Relaxed structures from a DFT study of the reaction Hf-O + HBr → Hf-Br + H-O of one molecule with one Hf-O bond in amorphous HfAl2O5

They can include metastable forms, forms that only their symmetry keeps from distorting, and reference structures, such as a clean host or a free molecule. Many lattices were held, and may come from another functional. Learned potentials proposed many of the starting structures, and made any amorphous part.

A cell of the film after the gas was taken out (28 Al, 14 Hf and 70 O atoms), relaxed in r2SCAN+rVV10:
112
Lattice="10.7023 0.4296 -0.0878 0.433 10.5513 0.0569 -0.091 0.0595 11.0292" pbc="T T T"
O 6.982 6.768 0.027
O 4.526 10.694 0.033
O 1.732 4.627 0.239
Al 9.436 4.552 0.374
Al 3.824 6.018 0.415
O 0.224 1.078 0.612
O 7.794 4.049 0.725
O 9.887 6.237 0.715
O 4.509 7.689 0.733
O 5.832 1.952 0.985
O 2.638 2.29 1.186
O 9.758 9.629 1.24
Al 4.139 1.388 1.288
Al 6.178 7.727 1.302
O 6.849 9.404 1.331
O 10.633 3.937 1.633
O 1.121 6.976 1.75
O 2.815 9.627 1.766
Al 7.12 2.915 2.02
O 3.549 5.28 1.981
Al 10.43 2.198 2.214
Al 8.361 9.22 2.244
O 8.656 1.958 2.251
Hf 0.954 8.943 2.317
Hf 2.041 3.863 2.373
O 8.27 7.454 2.463
Hf 10.265 6.597 2.744
O 4.287 0.52 2.797
O 6.591 4.555 2.895
O 5.758 6.948 2.875
Al 4.845 4.795 3.06
O 4.053 3.194 3.341
O 0.027 0.139 3.36
Al 7.336 6.204 3.401
Al 3.643 9.689 3.367
O 1.148 2.364 3.485
O 6.607 2.03 3.635
O 8.448 10.08 3.735
O 1.138 5.153 3.829
O 2.348 8.371 3.809
O 10.449 8.355 3.785
Al 4.922 1.733 3.93
O 8.949 5.548 3.932
Al 8.231 1.335 3.977
O 4.801 8.919 4.526
Al 1.045 1.008 4.552
O 9.127 2.796 4.563
O 4.463 5.557 4.587
O 2.538 0.133 4.679
Al 5.185 7.225 4.737
Al 9.59 9.519 5.047
O 6.921 6.873 5.083
Al 1.865 8.18 5.441
O 4.769 1.138 5.544
Hf 8.844 4.354 5.532
O 8.877 0.621 5.608
Al 1.41 4.955 5.55
Al 4.331 10.065 5.854
O 2.726 3.862 6.1
O 10.802 4.516 6.229
O 0.48 9.006 6.184
O 0.791 1.316 6.289
O 6.792 4.425 6.307
O 1.604 6.6 6.306
Hf 4.652 4.761 6.436
O 8.875 8.514 6.359
O 4.565 6.885 6.564
Al 7.746 7.18 6.579
O 3.001 8.975 6.647
Al 1.936 2.53 7.026
O 9.127 6.139 7.026
O 5.659 9.821 7.053
Al 5.419 1.118 7.215
Al 8.871 1.372 7.17
O 7.128 1.519 7.381
O 2.952 1.066 7.543
O 5.014 2.992 7.513
O 8.828 3.22 7.462
Hf 10.473 7.857 7.552
Al 6.93 3.268 7.695
Hf 1.651 10.276 7.702
Hf 3.164 7.164 8.075
O 6.911 7.361 8.098
O 9.994 0.563 8.344
Hf 10.065 4.677 8.349
O 3.859 5.221 8.293
Al 5.913 8.816 8.438
O 1.121 3.012 8.506
O 1.422 8.321 8.487
O 0.563 5.848 8.801
O 5.235 0.815 9.002
O 4.276 8.53 9.073
O 6.443 3.894 9.246
Al 3.512 1.003 9.326
Al 4.612 3.9 9.307
O 9.62 8.148 9.432
O 1.911 0.135 9.583
O 8.474 5.587 9.617
Al 7.929 7.424 9.684
O 7.055 9.138 9.745
O 3.384 2.702 9.797
O 10.102 3.709 10.11
O 2.65 6.916 10.278
O 8.053 0.985 10.41
Al 6.811 5.069 10.538
Hf 10.267 10.787 10.546
Hf 1.364 2.821 10.579
Hf 6.264 0.318 10.714
O 4.934 5.005 10.745
Hf 0.594 6.754 10.733
Hf 3.1 9.055 10.884
O 1.028 8.835 11.068

A cell of the film after the reaction (28 Al, 1 Br, 1 H, 14 Hf and 70 O atoms), relaxed in r2SCAN+rVV10:
114
Lattice="10.7023 0.4296 -0.0878 0.433 10.5513 0.0569 -0.091 0.0595 11.0292" pbc="T T T"
O 8.075 0.715 0.029
O 6.938 6.759 0.086
O 4.68 10.476 0.2
O 1.88 4.755 0.294
Al 3.697 5.787 0.407
Al 9.489 4.399 0.616
O 7.795 4.047 0.706
O 5.577 2.189 0.81
O 4.357 7.481 0.751
O 10.023 6.021 0.857
O 0.032 0.331 1.013
O 2.646 2.332 1.127
Al 4.004 1.259 1.252
Al 5.992 7.65 1.28
O 9.805 9.058 1.319
O 0.196 3.109 1.388
O 6.76 9.252 1.384
O 2.904 9.706 1.682
O 1.225 7.037 1.792
Al 7.12 2.95 1.998
O 3.628 5.014 2.094
Al 10.53 1.959 2.202
Hf 1.023 9.12 2.201
Al 8.299 9.127 2.206
Hf 1.945 3.831 2.376
O 8.804 2.269 2.458
O 8.331 7.42 2.578
O 5.838 6.797 2.838
Hf 10.307 6.784 2.767
O 4.018 0.797 2.924
O 6.599 4.465 2.924
Al 7.47 6.031 3.202
O 6.568 1.818 3.285
Al 4.908 4.932 3.295
Al 3.59 9.789 3.361
O 0.084 0.111 3.535
O 1.185 2.326 3.507
O 9.092 5.309 3.64
O 8.555 10.116 3.563
O 1.087 5.143 3.722
O 2.343 8.575 3.756
Al 8.174 1.38 3.934
Al 5.022 1.707 4.037
O 10.658 8.355 3.995
O 4.434 3.375 4.173
O 4.883 8.939 4.168
Al 5.533 7.365 4.621
Al 1.083 1.029 4.662
O 4.561 5.884 4.8
O 7.228 6.581 4.938
Al 9.672 9.6 4.932
O 8.501 2.909 5.015
O 2.561 0.154 5.076
Al 1.674 8.113 5.263
O 5.307 0.634 5.381
O 8.885 0.647 5.423
Hf 8.548 4.784 5.544
Al 1.271 5.048 5.464
Al 4.707 9.683 5.828
O 2.472 3.861 5.936
Hf 4.504 4.354 6.205
O 10.665 4.617 6.174
O 1.594 6.609 6.178
O 8.808 8.685 6.188
O 0.553 9.199 6.156
O 0.38 1.486 6.269
O 5.854 8.244 6.28
O 6.65 4.548 6.426
Al 9.023 1.977 6.499
Al 7.585 7.453 6.487
O 3.172 8.648 6.506
O 9.016 6.349 6.924
Al 5.812 1.077 7.016
Al 1.448 2.848 6.975
O 5.114 2.699 7.186
O 7.422 1.624 7.326
Hf 2.069 10.246 7.321
O 2.602 1.545 7.408
O 8.817 3.563 7.504
O 5.176 10.279 7.608
Al 6.934 3.326 7.703
O 3.902 5.496 7.663
Hf 10.204 8.513 7.749
Hf 2.768 7.024 8.098
O 7.058 7.388 8.164
Al 5.759 8.622 8.235
Hf 9.949 5.131 8.266
O 1.399 8.612 8.398
O 1.128 3.662 8.517
O 9.542 10.12 8.528
Al 3.719 1.172 8.738
O 0.492 6.272 8.75
O 4.274 8.075 8.975
Br 0.127 1.031 9.183
O 3.07 10.377 9.21
O 5.426 1.392 9.294
O 6.536 3.754 9.336
O 8.393 5.707 9.567
H 9.44 3.094 9.745
O 6.815 9.16 9.667
O 3.384 2.667 9.755
Al 7.838 7.482 9.763
O 9.518 8.133 9.926
O 9.959 3.857 10.063
Al 5.094 3.104 10.196
O 2.576 6.808 10.206
Hf 1.522 3.046 10.442
Al 6.834 5.114 10.47
Hf 9.955 10.249 10.566
Hf 3.199 8.997 10.722
O 4.962 4.846 10.816
Hf 6.592 10.728 10.8
Hf 0.591 6.792 10.858
O 1.138 8.801 10.983
